DFT results

With RPBE, we obtain for PtAl2 (Fm-3m) (fluorite-type structure, in compression along [111], other stresses relaxed) (remark: past the first instability in r2SCAN) a true stress in compression at 20% strain of 23.7 GPa, a true stress in compression at 22% strain of 25.0 GPa, a true stress in compression at 23% strain of 24.7 GPa and a true stress in compression at 24% strain of 23.9 GPa.